Simulation summary

| compound | case | theory | remark | result |
|---|---|---|---|---|
| cation-codoped polar orthorhombic HfO2 containing Y (3.12% of cation sites) and Nb (3.12% of cation sites) | stress-free, single Hf30YNbO64 special quasirandom structure, collective polarization reversal through the Pbcm intermediate with oxygen crossing the cation planes | HSE06 on r2SCAN+rVV10 geometries | - | calculated band gap (at the transition state) 4.80 eV |
| electron-attachment-induced fragmentation of vapor-phase GeF2Cl2 into GeF2Cl⁻ and neutral Cl | - | PBE0-D3(BJ)//ωB97X-D3(BJ) | not checked against measurements | thermochemical threshold E_th(0 K) 0.16 eV |
| anatase phase of TiO2 | (101)-oriented film under -2% biaxial strain, space group C2/m | LDA | not checked against measurements | energy of the strained cell relative to the stress-free cell 24.5 meV per formula unit; mean biaxial stress (negative if compressive) -5.9 GPa |
| uncovered AlN (10-10) crystal face | etch step CH2F2(g) → CH2 (on 1 N) + 2 F (each on 1 Al) (CH2F2 breaking its C-F bond), 0.93 nm² surface cell | r2SCAN+rVV10 | not checked against measurements | pre-reaction adsorption energy (negative = favorable) -1.02 eV; E(product) − E(separated reactants) -5.70 eV |
| amorphous Al2O3 with 7.2 OH per nm² | surface O atom (bonded to H and Al, and to Ga of the adsorbate; 0.6 Å below the adsorbate-free surface's top heavy atom) beside intact adsorbed GaEt3, coverage 0.90 per nm² | r2SCAN on r2SCAN+rVV10 geometries | one small patch, and a learned potential made the glass; the surface is metastable, as it has a lower form | O Bader charge (ground state) -1.40 e; Bader charge on O in the core-hole state, including the charge of the hole -1.02 e |
| the gas-phase dissociative electron attachment e⁻ + B(OEt)3 → B(OEt)2 + OEt⁻ | - | PBE0-D3(BJ)//ωB97X-D3(BJ) | not checked against measurements | thermochemical threshold E_th(0 K) 4.03 eV |
| bare Ir(111) | Si atom (in Cl2Si; bonded to 2 Cl, and to 3 Ir of the surface) of reacted SiH2Cl2 (split into Cl2Si (on Ir) and 2 × H (on Ir)), coverage 0.98 per nm² | r2SCAN+rVV10 | other products may be lower | distance from Si to its nearest bonded Cl neighbour 2.04 Å; max. Si-Cl bond distance 2.14 Å; closest Si–Ir contact distance to the surface 2.29 Å; Si-Ir bond length to surface (max) 2.91 Å; vertical offset Δz from the highest non-H atom of the pre-adsorption surface 1.9 Å |
| amorphous multicomponent oxide with In, Ga and Zn cations in a mole ratio of 10:1:1 | O atom (bonded to 4 In; 3.98 Å from the defect) at interstitial H (charge -1; as H on metal; nearest metals In at 1.9 Å, In at 2.2 Å, In at 2.5 Å, In at 3.4 Å and In at 3.6 Å) | HSE06 on r2SCAN geometries | such values missed their lab check; a learned potential made the glass; usually not the lowest form at this charge; includes a lasting rearrangement of the glass | nuclear quadrupole coupling constant C_Q of ¹⁷O -3.17 MHz |
| amorphous carbon hydrogenated to 36 at.% H (model composition C96H54) | one CH4 molecule, lowest-energy interstitial site of one cell, centre 2.25 Å from the nearest pristine host atom, shortest nonbonded contact H···H 1.80 Å, static configuration | r2SCAN+rVV10 | the glass is a bond-switching model | harmonic wavenumber ν̃ of the 7th highest guest mode in a rigid glass matrix 1340 1/cm; harmonic wavenumber ν̃ of the 8th highest guest mode in a rigid glass matrix 1310 1/cm; harmonic wavenumber ν̃ of the 9th highest guest mode in a rigid glass matrix 1310 1/cm; harmonic wavenumber ν̃ of the 10th highest guest mode in a rigid glass matrix 410 1/cm; harmonic wavenumber ν̃ of the 11th highest guest mode in a rigid glass matrix 320 1/cm; harmonic wavenumber ν̃ of the 12th highest guest mode in a rigid glass matrix 300 1/cm |
| antipolar orthorhombic (Pbca) ZrO2 with Ca on 3.12% of the cation sites and compensating vacancies on 1.56% of the O sites | clamped to the polar phase's (001) plane at +3% biaxial strain, in its own lowest orientation, one quasi-random Zr31CaO63 cell | HSE06 on r2SCAN+rVV10 geometries | not checked against measurements | energy referenced to the polar Pca21 film -16.2 meV per formula unit |
| β-Si3N4(0001) with 6.0 NH2 and 6.0 NH per nm² | etch step (*N)2SnF2 + HCl(g) → (*N)SnClF2 + *NH (HCl breaking the Sn-N back bond; once the site has reacted with 1 HF; Sn in place of the reacting Si atom; the site also has a dative bond to *NH2), 1.50 nm² cell | r2SCAN+rVV10 | not checked against measurements | E(product) − E(separated reactants) -0.29 eV |
| c-In2O3 | In-site Cr, ground-state configuration in each charge state | HSE06 | the supercell may bias an open shell's anisotropy; not checked against measurements | E_f(strained) − E_f(unstrained) for q = +2 at E_F = E_VBM, hydrostatic ΔV/V_0 = -1.5% -112 meV; E_f(strained) − E_f(unstrained) for q = +2 at E_F = E_VBM, hydrostatic ΔV/V_0 = +1.5% 99 meV; formation energy shift for q = +2 at E_F = E_V under -2% in-plane biaxial strain on (001), energetically preferred orientation -128 meV; formation energy shift for q = +2 at E_F = E_V under +2% in-plane biaxial strain on (001), energetically preferred orientation 120 meV; change in defect formation energy at -1% strain under uniaxial stress along [110] for charge state +2, most favorable orientation, Fermi level at the VBM -24 meV; change in defect formation energy at +1% strain under uniaxial stress along [110] for charge state +2, most favorable orientation, Fermi level at the VBM 4 meV |
| NiAl(110) (clean surface) | O atom (bonded to H and C) of intact adsorbed acetic acid, coverage = 1.08/nm2 | PBEsol ΔSCF on r2SCAN+rVV10 geometries | its lab check passed, but had no case like this; at best metastable, as a reacted form is lower | binding energy E_b of the oxygen 1s level with respect to the Fermi energy after calibration to one experimental line 533.60 eV |
| CsCl-type RuSi(110) slab with one Sb-for-Ru substitution 4.2 Å below its Ru/Si-terminated surface | - | RPBE on rescaled rev-vdW-DF2 geometries | the same calculation in rev-vdW-DF2 missed its lab check on pure metals | E_subst for Sb replacing Ru, with μ(Sb) = E(SbH3, gas) − (3/2)E(H2, gas) and μ(Ru) = E(solid Ru) per atom 4.44 eV |
| In2O3 (Ia-3) with Ge on 6.25% of the In sites (1.9×10²¹ cm⁻³) | periodic array of neutral dopants, site beside 6 O, at the undoped r2SCAN lattice, site symmetry -3, no spin-orbit coupling | r2SCAN | not checked against measurements; another form is close in energy, and other methods may prefer it | Fermi level position with respect to the conduction band edge (E_F − E_c) 1.714 eV |
| a-InGaZnO4 model prepared by cooling at 270 K/ps | Ga atom (with a share of the trapped electrons; neighbours O at 1.86, 1.93 and 1.97 Å; nearest metal In at 2.60 Å; 2.41 Å from the defect) at an O vacancy holding one H (charge -1; as H on metal; the missing O was bonded to 1 In, 1 Ga and 2 Zn; nearest metals Ga at 1.9 Å, Zn at 2.1 Å, In at 2.3 Å, Ga at 2.4 Å and Zn at 2.5 Å) | r2SCAN | such values missed their lab check; a learned potential made the glass; metals trap two of the electrons, and in HSE06 such forms are almost never as stable as charge +1 | ⁷¹Ga C_Q -18.8 MHz; η (EFG) 0.62 |
| gas-phase protolysis CoCp(CO)2 + HI → CoI(CO)2 + CpH | - | PW6B95-D3(BJ)//ωB97X-D3(BJ) | the same calculation in ωB97M-V missed its lab check on activation energies | activation enthalpy at 298 K relative to the separated reactants on the triplet surface 54.0 kJ/mol |
| hydroxylated m-ZrO2(-111) surface (4.5 bridging OH/nm²) | reaction O-[C3H9Si]* + Hf(NMe2)4 → O-Hf(NMe2)3* + [C3H9Si]NMe2 (Hf(NMe2)4 = tetrakis(dimethylamido)hafnium) at a full inhibitor layer of (dimethylamino)trimethylsilane (bound by SiMe3(NMe2) + H* → SiC3H9* + C2H7N; 3.0 per nm²), at a gas pressure of 10 Pa, in a 1.33 nm² simulation cell | transition-state theory on rev-vdW-DF2//r2SCAN+rVV10 | not checked against measurements; from a constrained structure, not a true saddle; the final products' energy is unknown; with estimated vibrations | log10 of the net turnover frequency in s⁻¹ at 150 °C, neglecting competing reactions -54.3; log10 of the net turnover frequency in s⁻¹ at 250 °C, neglecting competing reactions -45.5; log10 of the net turnover frequency in s⁻¹ at 350 °C, neglecting competing reactions -39.5 |
| gas-phase dissociation SiMe3(NH2) → SiMe2(NH2) + CH3 | - | r2SCAN-D4//ωB97X-D3(BJ) | not checked against measurements | ΔE_diss(0 K) 3.56 eV |
| heavily Te-doped 4H-SiC (P6_3mc) with 2.78% substitution on the C sublattice (1.3×10²¹ cm⁻³) | periodic array of neutral dopants, site beside 4 Si (hexagonal), at the undoped r2SCAN lattice, site symmetry m | r2SCAN | not checked against measurements; another form is close in energy, and other methods may prefer it | mean bond distance between the tellurium atom and its first neighbours 2.369 Å; minimum nearest-neighbour distance of Te 2.333 Å; maximum nearest-neighbour distance of Te 2.462 Å; displacement of the Te atom from its ideal lattice site 0.15 Å; average first-shell distance around the replaced atom in the undoped lattice 1.886 Å; average linear lattice strain if the cell were allowed to relax 0.981 % |
| clean Si0.5Ge0.5(100) with the p(2×2) buckled-dimer reconstruction | recoil ejection of Ge from the surface, kick along the outward normal to the Ge atom, which has 2 Ge-Ge and 1 Ge-Si bonds to the surface and is outermost, 1.22 nm² cell at 0 K, one trajectory after a recoil of 7.518 eV | r2SCAN molecular dynamics | - | m(Ge) within the atomic spheres at t = 13.26 fs 0.00 Bohr magnetons; m(Ge) within the atomic spheres at t = 24.39 fs 0.00 Bohr magnetons; m(Ge) within the atomic spheres at t = 39.78 fs 0.31 Bohr magnetons; m(Ge) within the atomic spheres at t = 58.18 fs 0.48 Bohr magnetons; m(Ge) within the atomic spheres at t = 75.94 fs 0.55 Bohr magnetons; m(Ge) within the atomic spheres at t = 99.55 fs 0.62 Bohr magnetons |
| Al-rich antiphase boundary on (1 0 1) with displacement vector 1/2[1 -1 0] in L12 Al3Li | - | r2SCAN | - | radius of the largest sphere containing no nuclei 2.00 Å |
| wurtzite Al0.67Sc0.33N(0001) thin-film capacitor with its top and bottom Pt(111) electrodes shorted together | 8 cation planes thick, ordered alloy with zigzag chains of the rarer cation, fcc Pt strained to fit the film, abrupt single-domain model, with 1/3 N removed for each outermost cation at its top interface, polarized toward the top interface | PBEsol with a finer k-mesh on r2SCAN+rVV10 geometries | the same calculation in HSE06 missed its lab check; a band edge may be pinned at the Fermi level | electron barrier height for polarization directed away from the interface 1.35 eV; φ_Bn at the interface where P points from the film into the electrode 0.13 eV; hole SBH at the interface on the tail side of the polarization vector 1.11 eV; hole Schottky barrier height with polarization pointing toward the interface 2.32 eV |
| Si-terminated IrSi(011) slab (axes b < a < c) carrying adsorbed SiClN(CH3)2 | - | rev-vdW-DF2 | - | sum of net atomic Bader charges over the adsorbate 0.43 e; ΔWF on adsorption, 1.57 nm² per adsorbate -0.53 eV; top harmonic vibrational frequency of the adsorbed species 3031 1/cm |